| Formula | System | Functional | Remark | Result |
|---|---|---|---|---|
| otherwise Br-covered Si(001)-2×1 | reaction SiH2Cl2(g) → SiH2Cl* + Cl* (dissociative adsorption) at the two atoms of one dimer (bare Si and bare Si), 2.36 nm² cell | transition-state theory on RPBE//r²SCAN+rVV10 | r2SCAN+rVV10 missed its lab check on barriers | log10 of the number of barrier crossings per second per free site from the gas at 1 Torr, 400 °C -2.1; log10 of the number of barrier crossings per second per free site from the gas at 1 Torr, 600 °C -1.3; log10 of the number of barrier crossings per second per free site from the gas at 1 Torr, 800 °C -0.7; log10 of the number of barrier crossings per second per free site from the gas at 1 Torr, 1000 °C -0.3 |
| 4H-SiC (000-1) surface with all dangling bonds capped by H | reaction SiHCl(g) + H* → SiH2Cl* (insertion in a surface bond) at a surface C atom, 0.98 nm² supercell | transition-state theory on RPBE//r²SCAN+rVV10 | not checked against measurements | log10 of the number of barrier crossings per second per free site from the gas at 1 Torr, 1100 °C -2.7; log10 of the number of barrier crossings per second per free site from the gas at 1 Torr, 1350 °C -1.8; log10 of the number of barrier crossings per second per free site from the gas at 1 Torr, 1600 °C -1.2 |